{"compound": "monoclinic TiZr2SiO8", "space_group": "Pm", "method": "DFT (r2SCAN)", "formation energy [eV/atom]": -3.22}
{"compound": "orthorhombic Sn3PdBa2", "space_group": "Fmmm", "system": "neutral Ba-site vacancy (next to 4 Pd and 8 Sn), relative to the pure elements, supercell of 24 atoms", "method": "vdW-DF2", "remark": "doubtful: it includes the strain energy of another functional's geometry", "formation energy [eV]": 2.70}
{"compound": "tetragonal Al2Zn2Ca", "space_group": "I4/mmm", "system": "neutral Ca-on-Al antisite, cell size N_atoms = 25", "method": "optB88-vdW", "density of states within about 0.4 eV of the Fermi level [states/eV per atom]": 0.369}
{"compound": "hexagonal Ti4C3S", "space_group": "P63/mmc", "system": "F atom occupying a C lattice site (site 2 of 2), doped with 5.56% fluorine", "method": "DFT-PBEsol", "density of states within about 0.4 eV of the Fermi level [states/eV per atom]": 0.331}